DFT results

Ni₅Al₃ [Cmmm, No. 65], migration of a lattice Al atom into a neighboring V_Al site, 2.78 Å jump with fractional vector 0, -0.28, 0.5, from the 2b Al site to the 4j Al site, with the a axis shorter than b | PBEsol + a wind-force scattering model (remark: the same calculation in r2SCAN missed its lab check; the calculated sign isn't robust; its sign is often wrong in transition metals) | electron-wind coefficient K, the wind's effective charge times the resistivity (negative if pushed along the electron flow) (current along the jump): 25 μΩ cm
amorphous InGaZnO₄, O atom (bonded to 2 Ga and 1 Zn; 3.63 Å from the defect) at interstitial H (charge -1; as a hydroxyl; nearest metals Zn at 2.4 Å, Zn at 2.5 Å, Zn at 2.6 Å, In at 2.6 Å and Ga at 2.8 Å) | HSE06 on r²SCAN geometries (remark: such values missed their lab check; a learned potential made the glass; it may ionize in a larger cell; metals trap two of the electrons, and in HSE06 such forms are almost never as stable as charge +1) | quadrupole coupling C_Q of ¹⁷O: 4.52 MHz
PtI3 [C2/c] | r²SCAN+rVV10//rev-vdW-DF2 (remark: not checked against measurements) | harmonic enthalpy of formation at 298 K (from solid Pt and I2 gas at 1 bar): -0.471 eV/atom
amorphous Si₃N₄ with 4.3×10¹⁴ cm⁻² NH₂ and 4.3×10¹⁴ cm⁻² NH, reaction W(CO)6 → W(CO)5* + CO, 1.16 nm² cell | HSE06-D3(BJ)//r²SCAN+rVV10 (remark: not checked against measurements; its edge-sharing tetrahedra may be unusually reactive; one patch of a glass that a learned potential made; the slab has a lower form) | reaction energy (from the separated reactants to the adsorbed products): -0.50 eV | reaction energy (from the separated reactants to the separated products): -0.14 eV | desorption energy of the gaseous product: 0.36 eV
MgO [Fm3̄m, No. 225], interstitial H atom, charge -1, no free-carrier scattering, 1e20 defects/cm³ | PBEsol (partly with r²SCAN force constants) + T-matrix and Boltzmann transport (remark: the same calculation in r2SCAN missed its lab check on dopants that give free carriers; the defect's scattering is probably a little low) | mean phonon-defect scattering rate from the force-constant change alone (2 THz): 8.0 ns⁻¹ | mean phonon-defect scattering rate from the force-constant change alone (3 THz): 48 ns⁻¹ | mean phonon-defect scattering rate from the force-constant change alone (4 THz): 130 ns⁻¹ | mean phonon-defect scattering rate from the force-constant change alone (6 THz): 280 ns⁻¹ | mean phonon-defect scattering rate from the force-constant change alone (8 THz): 130 ns⁻¹ | mean phonon-defect scattering rate from the force-constant change alone (12 THz): 150 ns⁻¹
hexagonal wurtzite GaN containing scandium on 41.7% of cation sites, arranged as whole columns along [0001], stress-free, Ga28Sc20N48 cell, single domain | r²SCAN+rVV10 (remark: not checked against measurements) | piezoelectric constant e33: 1.97 C/m² | piezoelectric constant e31: -0.56 C/m² | piezoelectric constant e15: -0.25 C/m² | piezoelectric constant e31,f of a clamped film: -1.72 C/m²
atomic Cl on m-ZrO₂(1̄11) with 4.5 bridging OH per nm² (hydroxylated surface), coverage 0.75 per nm² | ωB97M-V//r²SCAN+rVV10 (remark: not checked against measurements) | adsorption energy (negative if bound): -1.22 eV | adsorption energy (against half a free Cl2 molecule): 0.03 eV
4H-SiC, Ru dopant on a Si site, 4H polytype, charge 0, on the Si site with 4 C at 1.89 to 1.90 Å, atom: Si with 4 C at 1.88 to 1.89 Å, 3.1 Å from the defect | DFT-r2SCAN | Bader charge of Si (ground state): 2.71 e | change in the Bader charge of Si (from the perfect crystal): -0.02 e
bilayer of WSSe (S-W-Se from the bottom) on WSSe (Se-W-S from the bottom) in AbA BaB stacking, sites lettered from the bottom, anions in capitals | HSE06 on r²SCAN+rVV10 geometries (remark: not checked against measurements) | theoretical band gap: 1.7 eV
monolayer MoS2, after adsorbing 11.5 F per nm², reaction HF(g) → F(surface) + 1/2 H2(g), 1.40 nm² cell | RPBE//r²SCAN+rVV10 (remark: not checked against measurements; a rebuilt layer, which a real surface needn't reach; its electronic state is in doubt) | mean reaction energy (from zero up to this coverage): 0.97 eV
amorphous Ga-Zn-O with Ga:Zn = 1:2, Zn atom (bonded to 4 O; 3.35 Å from the defect) at interstitial H (charge -1; as H on metal; nearest metals Zn at 1.6 Å, Zn at 1.8 Å, Zn at 2.8 Å, Zn at 3.2 Å and Ga at 3.3 Å) | DFT-r2SCAN (remark: not checked against measurements; a learned potential made the glass; usually not the lowest form at this charge; includes a lasting rearrangement of the glass; without the cell's charged background, about 0.2 eV higher per unit of positive charge; with the core hole its sign may differ) | initial-state Zn 1s binding-energy shift (relative to its element's mean in the defect-free film): -0.01 eV | initial-state Zn 1s binding-energy shift (relative to the same atom without the defect): -0.15 eV
amorphous SiO₂ functionalized with Si-CH₃ at 4.1 groups per nm², etch step (*O)3Si(CH3) + HF(g) + HF(g) → (*O)2SiF(CH3) + *OH + HF(g) (HF breaking the Si-O back bond, with a second HF as the proton's relay), at the Si that starts bonded to O at 1.62, O at 1.64, O at 1.67 and C at 1.85 Å, whose 1.62 Å bond breaks, 1.45 nm² cell | r²SCAN+rVV10 (remark: may include the release of crowding strain; one patch of a glass that a learned potential made; one site of one small amorphous model) | highest occupied level of the slab (after the step, with any gaseous product gone, relative to vacuum): -6.84 eV | lowest unoccupied level of the slab (after the step, with any gaseous product gone, relative to vacuum): -1.12 eV | change in the cell's outward dipole (after the step, with any gaseous product gone, from the surface before the step): 0.05 e Å
V_O + 2 F near the a-SiO₂/a-InGaZnO₄ interface, 0.7 Å into the amorphous InGaZnO4 from interface 2 | DFT-r2SCAN (remark: one site in one model; a lower structure may be missing; includes a wider rearrangement of the stack; not checked against measurements) | binding energy (positive if bound) relative to 2 separate atoms of interstitial F 3.8 Å into the amorphous SiO2 (Fermi level at the VBM of amorphous InGaZnO4): 3.54 eV
Ga-doped monoclinic Hf₀.₅Zr₀.₅O₂ (P21/c) with Ga on 6.25% of cation sites and charge-compensating vacancies on 1.56% of O sites, clamped to the polar phase's (001) plane at 0% biaxial strain, in its own lowest orientation, one quasi-random Hf15Zr15Ga2O63 cell | HSE06 on r²SCAN+rVV10 geometries (remark: not checked against measurements) | theoretical band gap (counting any defect levels): 5.4 eV
polar Pca2₁ Hf₀.₅Zr₀.₅O₂ with anion-site N at 6.25% and charge-compensating O vacancies at 3.12% of the O sites, stress-free, one quasi-random Hf16Zr16O58N4 cell, single domain, axis 1 the long one and 3 along the polarization as counted from fluorite | r²SCAN+rVV10 (remark: not checked against measurements; functionals disagree widely) | piezoelectric constant e33: -0.18 C/m²
hydroxylated (1̄11) surface of monoclinic HfO₂ with 2.3 terminal and 2.3 bridging OH groups per nm², C atom (bonded to 3 H and C) of intact adsorbed Si(nPr)Cl3, coverage 0.76 per nm² | HSE06 ΔSCF on r²SCAN+rVV10 geometries (remark: its lab check passed, but had no case like this; at best metastable, as a reacted form is lower) | core-level C 1s binding energy (from the vacuum level of the adsorbate-free surface, calibrated to one measured line): 289.95 eV
YAG (Y₃Al₅O₁₂) [Ia3̄d, No. 230], interstitial Cu atom | r²SCAN with HSE06 band edges (remark: a lower state may be missing; such peaks were too low in GaN) | emission peak if radiative (electron capture at charge +2): 2.62 eV
gaseous Re(OH), name: hydroxorhenium | ωB97X-D3(BJ) | harmonic wavenumber (mode 1 of 3 in ascending order): 723 cm-1 | harmonic wavenumber (mode 2 of 3 in ascending order): 752 cm-1 | harmonic wavenumber (mode 3 of 3 in ascending order): 3823 cm-1
gas-phase dissociative electron attachment e⁻ + SiEt(OMe) → SiEt + OCH3⁻ | r²SCAN-D4//ωB97X-D3(BJ) (remark: not checked against measurements) | thermochemical threshold energy at 0 K: 3.05 eV
a free-standing (111) film of 5 cation layers cut from monoclinic (P21/c) Hf0.5Zr0.5O2, Hf and Zr in alternate planes, with 4 × (O replaced by NH) on each face per 49 Å² cell | r²SCAN+rVV10 (remark: not checked against measurements; sensitive to the arrangement of H) | mean bond length of O bound to 2 cations (at the face with the lower vacuum level): 2.00 Å | mean Bader charge of O bound to 2 cations (at the face with the lower vacuum level): -1.29 e | mean bond length of O bound to 3 cations (at the face with the lower vacuum level): 2.12 Å | mean Bader charge of O bound to 3 cations (at the face with the lower vacuum level): -1.33 e | mean bond length of O bound to 4 cations (at the face with the lower vacuum level): 2.22 Å | mean Bader charge of O bound to 4 cations (at the face with the lower vacuum level): -1.34 e
non-crystalline Al₂O₃ carrying 7.2 fluorine atoms per nm² of surface, F atom (bonded to C; one of 2 alike) of intact adsorbed CHF3, coverage 0.90 per nm² | r²SCAN+rVV10 (remark: one small patch, and a learned potential made the glass; the surface is metastable, as it has a lower form) | bond length F-C: 1.31 Å | height above the adsorbate-free surface's top heavy atom: 1.9 Å
clean β-Ga₂O₃(010) slab, C atom (in C2H5S; bonded to 3 H and C) of reacted EtSH (split into C2H5S (on Ga) and H (on O)), coverage 0.73 per nm² | r²SCAN+rVV10 (remark: the surface is metastable, as it has a lower form; other products may be lower) | bond length C-H: 1.09 Å | bond length C-C: 1.52 Å | height above the adsorbate-free surface's top heavy atom: 3.3 Å
amorphous In-Ga-Zn oxide (In:Ga:Zn = 1:3:6), O atom (neighbours Ga at 1.82 Å (which has 4 O), Zn at 1.97 Å (5 O), In at 2.03 Å (6 O)), defect-free, quenched sample 4, 1 eV broadening, energy scale calibrated to ZnO's measured peak | r²SCAN with a full core hole (remark: not checked against measurements; a learned potential made the glass) | peak cross-section of the O K-edge absorption (1st of 3 peaks): 0.78 Mb | peak cross-section of the O K-edge absorption (2nd of 3 peaks): 0.94 Mb | peak cross-section of the O K-edge absorption (3rd of 3 peaks): 0.36 Mb
one Pt atom filling a monovacancy 4.3 Å beneath the Rh(111) surface | rev-vdW-DF2 (remark: this method missed its lab check on pure metals) | substitution energy (Pt taken from solid Pt, Rh returned to solid Rh): -0.07 eV